compound	space group	system	theory	remark	E_vac − EF [eV]
AuIn3	-	(100)-cut slab, roughly 10 Å in thickness, outermost In sites occupied by Ag	LDA	doubtful: the cells may differ in a second way, such as a distortion that only some of them made, so their differences needn't come from the stated change	4.5
LaFeIrSi2	I-4m2	(100) surface, 10.2 Å film	PBEsol	-	4.0
CrRh2	P63/mmc	(0001) surface, 19.1 Å film	LDA	-	4.9
RuRh3(110) surface	P4/mmm	3.8 Å thick layer	PBEsol	-	5.3